Within DFT-PBEsol, Ti4ZnC2S (P-6m2, No. 187) is found to have a lowest q = 0 optical phonon frequency ν_opt (minus sign if imaginary) of 102.0 1/cm, a phonon-limited in-plane resistivity ρ_ab at 300 K of 25.23 μΩ·cm, a 300 K lattice-scattering resistivity along c of 150.6 μΩ·cm, an EPC constant λ of 0.399 and a mean free path l_e of conduction electrons at 300 K of 6.742 nm.
Within DFT-PBEsol, La2InGe (Amm2) is found to have a Poisson's ratio (Hill) of 0.296, an aggregate compressional wave velocity V_P of 3.745 km s⁻¹, an isotropic aggregate V_S of 2.014 km s⁻¹ and a Debye temperature from elastic constants of 218.7 K.
Within DFT-PBEsol, CoPt2Ni (C2/m) is found to have a DOS within ~0.4 eV of E_F of 1.214 states/eV per atom, a spin polarization near the Fermi level of -53.70 %, a highest phonon frequency at q = 0 for the cell used in the calculation of 257.7 1/cm and a largest local magnetic moment (spin contribution) of 1.919 μ_B.
AuAg3 (P63/mmc, No. 194) was studied in PET-OMAD-S (machine-learned potential), where its volume per atom equals 16.7 Å³/atom.
Within PET-OMAD-S (machine-learned potential), BaAs2P (C2/m, No. 12) is found to have a volume per atom of 26.1 Å³/atom.
SrIrCoB2 (I-4m2, No. 119) was studied in MACE-MPA-0 (machine-learned potential) (remark: without LO-TO splitting), where its top zone-centre optical mode equals 593 1/cm.
TiPd2Cd (P4/mmm, No. 123) was studied in TM (remark: doubtful: it includes the strain energy of another functional's geometry), where its E_form equals -0.49 eV atom⁻¹.
Within DFT (r2SCAN), Sc2PdGa3 (P3m1) is found to have a DOS within ~0.2 eV of E_F of 0.523 states/eV per atom.